DFT results

CF4/fluorinated m-ZrO2(-111) (18.0 F nm⁻²), non-dissociative adsorption, θ = 0.75 nm⁻² | rev-vdW-DF2//r2SCAN+rVV10 (remark: not checked against measurements; the surface is metastable, as it has a lower form) | adsorbate binding energy E_b (more negative = stronger binding): -0.18 eV
(0001) face of AlN with three quarters of its outermost aluminum atoms bound to NH2 and the remainder to NH3, surface Al atom (bonded to 3 N, and to Cl of the adsorbate; 2.0 Å below the adsorbate-free surface's top heavy atom) beside reacted SiCl4 (split into Cl3H2NSi (with NH2 from the slab, with no bond to the surface) and Cl (on Al)), surface coverage 1.00 nm⁻² | r2SCAN ΔSCF on r2SCAN+rVV10 geometries (remark: its lab check passed, but had no case like this; the slab has an unscreened polarization field; the slab's own field lowers the top's lines by roughly 0.55 eV against the substrate's; its calibration, in a metal, may not carry over; other products may be lower) | Al 2p3/2 core ionization energy (relative to the vacuum level of the surface with no adsorbate, calibrated using one experimental peak): 77.55 eV
N atom adsorbed on bare In0.5Ga0.5As(110), coverage of 0.69 nm⁻² | r2SCAN+rVV10 (remark: this method missed its lab check; the alloy is an ordered stand-in; a bond of the surface opens) | adsorbate binding energy E_b (more negative = stronger binding): -3.09 eV | adsorption energy relative to ½ N2: 1.71 eV
the gas-phase dissociation FSO3H → HOSFO + O, parent molecule: fluorosulfonic acid | r2SCAN-D4//ωB97X-D3(BJ) (remark: not checked against measurements) | D_0: 4.45 eV
Si2Cl6 on a clean germanium (100) surface, p(2×2) reconstruction with asymmetric (buckled) dimers, non-dissociative adsorption, θ = 0.78 nm⁻² | r2SCAN+rVV10 (remark: at best metastable, as a reacted form is lower in r2SCAN+rVV10) | Q_Bader(adsorbate), net: -0.57 e | adsorption-induced vacuum level shift: 0.52 eV
clean TiN(100), reaction [C2H3O2]* + Mo(PhEt)2 → [C2H3O2]Mo(PhEt)* + PhEt (Mo(PhEt)2 = bis(ethylbenzene)molybdenum) at a full inhibitor layer of acetic acid (bound by AcOH → C2H3O2* + ½ H2; 5.6 per nm²), less one molecule per cell,, in-plane cell area 1.78 nm² | optB88-vdW//r2SCAN+rVV10 (remark: not checked against measurements; from a constrained structure, not a true saddle) | energy of the transition state with respect to the separated reactants: 2.06 eV | activation barrier from the adsorbed state: 3.35 eV
amorphous In-Ga-Zn oxide (In:Ga:Zn = 1:3:2), Ga atom (bonded to 4 O; 3.52 Å from the defect) at an O vacancy holding one H (charge -1; as H on metal; the missing O was bonded to 2 In and 1 Ga; nearest metals In at 1.4 Å, In at 1.8 Å, Ga at 2.3 Å, Zn at 3.4 Å and Zn at 3.4 Å) | r2SCAN meta-GGA (remark: such values missed their lab check; a learned potential made the glass; metals trap two of the electrons, and in HSE06 such forms are almost never as stable as charge +1) | ⁷¹Ga QCC (C_Q): 8.3 MHz | η_Q: 0.40
SnCl4 adsorbate on the clean (110) surface of tungsten, coverage 0.88 per nm², reacted: split into Sn (on W) and 4 × Cl (on W), 4 Sn-Cl bonds opened | rev-vdW-DF2 (remark: the same calculation in r2SCAN+rVV10 missed its lab check) | reaction energy for chemisorption from the gas, with reaction at the surface (negative = exothermic): -7.68 eV
L10 PdZn (P4/mmm) | r2SCAN meta-GGA (remark: not checked against measurements) | EPC constant λ: 0.177 | λ_tr along the a axis: 0.178 | c-axis transport electron–phonon coupling constant: 0.212 | logarithmic average phonon frequency ω_log: 13.2 meV
nitrogen incorporated in place of oxygen in a low-density amorphous InGaZnO4 network (mass density 5.53 g/cm³), O site originally coordinated by Ga (1.83 Å), two Zn (1.98 and 2.49 Å) and In (2.16 Å) | HSE06 (relaxed in HSE06) (remark: a learned potential made the glass; not checked against measurements, and a related check on crystals missed; the RPA puts such levels lower in energy; one site in one model) | E_c − ε(+/−): 1.14 eV
CF3COOH adsorbed on Si-CH3-terminated a-SiO2 (4.1 Si-CH3 nm⁻²), non-dissociative adsorption, θ = 0.69 nm⁻² | RPBE-D3//r2SCAN+rVV10 (remark: not checked against measurements; one small patch, and a learned potential made the glass) | adsorbate binding energy E_b (more negative = stronger binding): -0.50 eV
gas-phase dissociative electron attachment e⁻ + GeCp(OH) → GeCp + OH⁻ | CCSD(T)//ωB97X-D3(BJ) (remark: not checked against measurements) | thermochemical onset at 0 K: 2.60 eV
Nb in place of one Si atom 2.5 Å below the Ni/Si-terminated NiSi(111) surface, axes b < a < c | r2SCAN+rVV10 on rescaled rev-vdW-DF2 geometries (remark: the same calculation in rev-vdW-DF2 missed its lab check on pure metals; a whole plane shifted sideways, so it may depend on the slab's size) | Nb-for-Si substitution energy vs. solid niobium and silicon: 1.19 eV | seg. energy (ref. like site at depth 4.9 Å, negative favors this site): -0.48 eV
H_i defect in amorphous In-Ga oxide, cation ratio In:Ga = 1:5, charge state -1, H bonded to two Ga atoms (1.64 and 1.79 Å), closest O 2.40 Å away from H | r2SCAN meta-GGA (remark: a learned potential made the glass; this method's wavenumbers just missed their lab check) | highest harmonic vibrational frequency of H: 1698 cm-1 | Bader charge on H: -0.47 e
hydroxylated monoclinic HfO2(-111) surface (2.3 terminal OH/nm², 2.3 bridging OH/nm²), O atom (in C5H6HfO; bonded to H and Hf, and to Hf of the surface) of the adsorbed product of the step (O)2Hf(C5H5)(NMe2)* + H2O → (O)2Hf(C5H5)(OH)* + HNMe2 (earlier: HfCp(NMe2)3 binds at O-H and loses NMe2 as HNMe2, then the grafted group loses NMe2 as HNMe2 to another O-H), surface coverage 0.76 nm⁻² | r2SCAN+rVV10 (remark: the product may have lower forms) | bond length d(O-H): 0.96 Å | bond length d(O-Hf): 2.14 Å | O–Hf bond length to the surface: 2.16 Å | vertical position with respect to the top non-H surface atom prior to adsorption: 0.3 Å
a-Si3N4 (4.3 NH2/nm², 4.3 NH/nm²) vs. a-SiO2 (4.1 OH/nm²), initial uptake of tetraisopropoxohafnium with no inhibitor, precursor partial pressure 10 Pa | transition-state theory on ωB97M-V//r2SCAN+rVV10 (no better than guessing on published processes) (remark: r2SCAN+rVV10 missed its lab check on sticking probabilities; first steps on ideal surfaces, not a film's selectivity; one patch of a glass that a learned potential made; the slab has a lower form; this approach missed its lab check on selectivity) | orders of magnitude by which the uptake rate on Si3N4 exceeds that on SiO2 at 150 °C: 0.0 | orders of magnitude by which the uptake rate on Si3N4 exceeds that on SiO2 at 250 °C: 0.0 | orders of magnitude by which the uptake rate on Si3N4 exceeds that on SiO2 at 350 °C: -0.3